NiSi2 (Fm-3m, No. 225), added Ge atom, having replaced one Si by kick-out, that Si pushed off its site by DFT-r2SCAN (remark: not checked against measurements; a lower pair with a displaced host atom isn't counted; the real crystal may never be dilute in its defects; may not be converged with the cell's size) => relative formation energy of Ge (most stable site = 0) under extreme Ni-rich conditions, at which a native defect forms at no energy cost 4.39 eV, relative formation energy of Ge (most stable site = 0) under extreme Si-rich conditions, at which a native defect forms at no energy cost 3.64 eV, ΔEf relative to the most stable Ge site (midpoint chemical potentials) 4.01 eV